First-principles data

compound	space group	case	theory	remark	result
gaseous Hf(OiPr)⁺	-	singlet, cation of: isopropoxohafnium	ωB97M-V//ωB97X-D3(BJ)	-	Eel(S = 1) − Eel(S = 0) 0.67 eV
bare Ru(0001)	-	reaction HCOOH → O2CH* + H* (by O-H scission), 1.01 nm² cell	rev-vdW-DF2//r2SCAN+rVV10	r2SCAN+rVV10 missed its lab check on barriers	activation barrier relative to the adsorbed state 0.33 eV; apparent activation energy relative to the separated reactants -0.50 eV
aqueous cleavage of the B-O bond of [B(OH)F2-OSiH3]⁻ (a cluster model of borosilicate glass) by water (helped by H3PO4)	-	reactants plus 3 explicit H2O, etchant conc. 1 M, dissociative mechanism	r2SCAN-D4/SMD//B3LYP-D4	this method missed its lab check; the change with temperature is unreliable	lg(k/s⁻¹) per bond from Eyring theory at 80 °C and c(etchant) = 1 mol/L 2.4; lg(k/s⁻¹) per bond from Eyring theory at 160 °C and c(etchant) = 1 mol/L 2.6
three-Ga-backed N dangling-bond trap near the Al₂SiO₅-on-GaN(0001) interface	-	1.0 Å into the GaN from interface 2, the N face, (000-1), of GaN against Al2SiO5, total charge 0, reaction: N• + H2 → N-H + H	HSE06	one path at one site in one model; not checked against measurements	activation barrier in the forward direction 0.24 eV; reverse barrier 0.67 eV; total-energy change from initial to final state -0.43 eV
Rh	Fm-3m	under a constant hydrostatic tension of 2 GPa, in tension along [100], other stresses relaxed, stress and strain counted from the hydrostatic state	r2SCAN	run without spin, though a magnetic state lies lower at the highest stress; past the first instability in r2SCAN	lowest normal-mode frequency of a small supercell at tensile strain ε = 12.5% (centre-of-mass translations omitted, negative for an unstable mode) -2.13 THz; lowest normal-mode frequency of a small supercell at tensile strain ε = 15% (centre-of-mass translations omitted, negative for an unstable mode) -3.04 THz; lowest normal-mode frequency of a small supercell at tensile strain ε = 22.5% (centre-of-mass translations omitted, negative for an unstable mode) -3.94 THz
interstitial B at the Σ3 (111)[1-10] symmetric tilt grain boundary in fluorite NiSi2	-	energetically preferred site, 0.88 nm² of boundary area per solute atom	r2SCAN	-	distance from the B solute to the nearest Ni atom 1.94 Å; distance from the B solute to the nearest Si atom 2.53 Å; q_Bader of the B solute -0.15 e; Voronoi atomic volume of segregated B 13.9 Å^3
the reaction AlH(CH3)Br* → AlHBr* + CH3* on Al/Sc-terminated Al3Sc(111)	-	-	harmonic transition-state theory on r2SCAN+rVV10//rev-vdW-DF2	the same calculation in rev-vdW-DF2 missed its lab check on barriers	log₁₀ of the forward rate constant kf (s⁻¹) at 200 °C 3.3; log₁₀ of the forward rate constant kf (s⁻¹) at 300 °C 4.9; log₁₀ of the forward rate constant kf (s⁻¹) at 400 °C 6.0; log10(k_rev/s⁻¹) at 300 °C, per site at unit coverages 7.0; reactive sticking coefficient at 300 °C (log10) 0.0
bimolecular surface reaction of IrCl(CO)₃ and BH₂ adsorbates to Ir(CO)₃ and BH₂Cl adsorbates on the (111) face of iridium	-	-	harmonic transition-state theory on r2SCAN+rVV10//rev-vdW-DF2	the same calculation in rev-vdW-DF2 missed its lab check on barriers; only an estimate, as no saddle converged; further bonds break past the saddle	log₁₀(k1/s⁻¹), forward step, per site with θ = 1 for each adsorbed reactant, T = 200 °C 5.8; log₁₀(k1/s⁻¹), forward step, per site with θ = 1 for each adsorbed reactant, T = 300 °C 6.9; log₁₀(k1/s⁻¹), forward step, per site with θ = 1 for each adsorbed reactant, T = 400 °C 7.8; log10(k_rev/s⁻¹) at 300 °C, per site at unit coverages 8.8
gas-phase dissociative ionization e⁻ + HfH(NMe2)2 → HfH(NMe2)⁺ + NMe2 + 2 e⁻	-	-	B2GP-PLYP-D3(BJ)//ωB97X-D3(BJ)	not checked against measurements	Eth (thermochemical, 0 K) 10.29 eV
Pd₃Pb₂As	Cmc2₁, No. 36	r2SCAN-relaxed structure, c < b < a	r2SCAN + Boltzmann transport with a constant relaxation time	this method missed its lab check on Hall coefficients for a constant mean free path	weak-field ordinary Hall coefficient at 295 K with the magnetic field along the a axis -3.59 ×10⁻¹⁰ m³/C; ordinary Hall coefficient R0 at 295 K in a weak field parallel to b (negative for electron-like carriers) -1.58 ×10⁻¹⁰ m³/C; RH (ordinary, B → 0, B ∥ c, T = 295 K, negative if electron-like) -4.44 ×10⁻¹⁰ m³/C; direction-averaged ordinary low-field Hall coefficient RH at 295 K (negative for electrons) -3.20 ×10⁻¹⁰ m³/C
zinc blende InAs	-	hydrogen on the arsenic site, dopant-favourable growth limit, (Δμ_H, Δμ_As) = (-0.71, -0.72) eV with respect to the elements	r2SCAN+rVV10 with HSE06 band edges	a lower state may be missing; not checked against measurements	defect formation energy of the +2 charge state for EF at the valence band edge 2.01 eV; energy of defect formation with the Fermi level at the gap centre 2.44 eV
the reaction MoOCl4* → MoOCl3* + Cl* on Mo(321)	-	-	optB88-vdW//rev-vdW-DF2	the same calculation in rev-vdW-DF2 missed its lab check; it probably has a faster way to split; further bonds break past the saddle	ETS − EIS, with the adsorbed reactant as initial state 0.08 eV; Ea,app (from the gas-phase reactant) -6.72 eV
Al + I system (two neutral atoms in free space)	-	most stable electronic state found, E = 0 for the dissociated atoms	scalar-relativistic Hartree-Fock	not checked against measurements	interaction potential at an internuclear distance of 0.6 Å 780.6 eV; interaction potential at an internuclear distance of 0.7 Å 482.9 eV; interaction potential at an internuclear distance of 0.8 Å 298.4 eV; interaction potential at an internuclear distance of 0.9 Å 189.4 eV; interaction potential at an internuclear distance of 1 Å 125.0 eV; interaction potential at an internuclear distance of 1.1 Å 85.45 eV
gaseous TaCl2⁺	-	triplet, cation of: tantalum dichloride	ωB97X-D3(BJ)	-	harmonic wave number ν̃ of vibration 1 of 3 in order of increasing energy 88 cm-1; harmonic wave number ν̃ of vibration 2 of 3 in order of increasing energy 468 cm-1; harmonic wave number ν̃ of vibration 3 of 3 in order of increasing energy 471 cm-1
reaction AlCpCl* → Al(Cp)* + Cl* on Al-terminated γ-TiAl(110)	-	-	r2SCAN+rVV10//rev-vdW-DF2	the same calculation in rev-vdW-DF2 missed its lab check; the slab's lower magnetic state isn't used	ETS − EIS, with the adsorbed reactant as initial state 0.33 eV
amorphous HfO₂ surface with an OH density of 6.7 nm⁻²	-	reaction O-H* + HfI4 → O-HfI3* + HI, supercell area 1.19 nm², p_gas = 10 Pa	transition-state theory on optB88-vdW//r2SCAN+rVV10	not checked against measurements; one patch of a glass that a learned potential made; with estimated vibrations	kB T² d ln k_des/dT for the gaseous product at 250 °C 0.55 eV; log10(k_des/s⁻¹) of the gaseous product at 250 °C 10.2
gas-phase formation of TaHBr₄ and AlH₂Br from TaBr₅ and AlH₃ via ligand exchange	-	-	transition-state theory with Eckart tunneling on PW6B95-D3(BJ)//ωB97X-D3(BJ)	not checked against measurements; in ωB97M-V at 300 °C it's limited by collisions, so only an upper bound; overstated, as the saddle lies below the reactants	log₁₀[k∞(100 °C)/(cm³ molec⁻¹ s⁻¹)] -9.4; log₁₀[k∞(200 °C)/(cm³ molec⁻¹ s⁻¹)] -9.3; log₁₀[k∞(300 °C)/(cm³ molec⁻¹ s⁻¹)] -9.3; log₁₀[k∞(400 °C)/(cm³ molec⁻¹ s⁻¹)] -9.3
5-layer stack of MoS2 in AbA BcB CbC AcA CbC stacking	-	site order: bottom to top, uppercase = anion	rev-vdW-DF2 with spin-orbit coupling	not checked against measurements	average electrostatic potential at the atoms of layer 2 relative to those of layer 1 (layers numbered from the bottom) -52.9 mV; average electrostatic potential at the atoms of layer 3 relative to those of layer 2 (layers numbered from the bottom) 0.1 mV; average electrostatic potential at the atoms of layer 4 relative to those of layer 3 (layers numbered from the bottom) 61.8 mV; average electrostatic potential at the atoms of layer 5 relative to those of layer 4 (layers numbered from the bottom) -70.0 mV
sphalerite-type Ga₀.₇₅Sc₀.₂₅N with Gd occupying 8.33% of the cation sublattice	-	σ = 0, single SQS configuration, Ga₃₂Sc₁₂Gd₄N₄₈	HSE06 on r2SCAN+rVV10 geometries	not checked against measurements	energy relative to the wurtzite phase 71.8 meV per formula unit
single Nb atom on freestanding single-vacancy (SV) graphene, one C atom removed	-	-	rev-vdW-DF2 on r2SCAN+rVV10 geometries	the same calculation in r2SCAN+rVV10 missed its lab check	binding energy at the most stable site, relative to the free atom (positive = bound) 8.48 eV; transition-state energy for penetration relative to the free atom -4.41 eV; energy at the most stable site relative to an adatom on the pristine sheet -7.01 eV; ΔETS for passing through the sheet (ref. adatom on pristine sheet) -2.94 eV
the gas-phase reaction Hf(NEt2)4 + HF → HfF(NEt2)3 + HNEt2	-	-	ωB97M-V//PBE0-D3(BJ)	not checked against measurements	molar enthalpy of reaction, Δ_rH_m, at 298 K -129.0 kJ/mol; Gibbs free energy of reaction at 298 K and 1 bar -138 kJ/mol; Gibbs free energy of reaction at 500 K and 1 bar -146 kJ/mol; Gibbs free energy of reaction at 700 K and 1 bar -154 kJ/mol
H-terminated Si₀.₅Ge₀.₅(100)-(2×1) surface with one H per dimer atom	-	etch step (*Si)2(*SiH)GeH + Cl2(g) → (*Si)(*SiH)GeHCl + *SiCl (Cl2 breaking the Ge-Si back bond), Ge site, starting bonds (Å): H 1.54, Si 2.40, Si 2.41, Si 2.44, cell 1.22 nm²	HSE06-D3(BJ)//r2SCAN+rVV10	not checked against measurements; one random arrangement of the alloy	adsorption energy before reaction (negative if bound) -0.30 eV; reaction energy relative to the separated reactants, at the most favorable site found -1.93 eV
polar orthorhombic (Pca21) ZrO2 with Lu on 6.25% of the cation sites and Ta on 6.25% of the cation sites	-	stress-free, one quasi-random Zr28Lu2Ta2O64 cell	r2SCAN+rVV10	not checked against measurements	ε∞ (mean) 5.05
Nb on Zr's site in free-standing monolayer ZrNCl (β)	-	-	r2SCAN+rVV10	a shallow level, mostly set by the cell's size; depends on the cell's size; such values missed their lab check	ε(0/+) − Ev 1.82 eV; Ec − ε(0/+) 0.37 eV; ε(+1/0) vs. vacuum -5.13 eV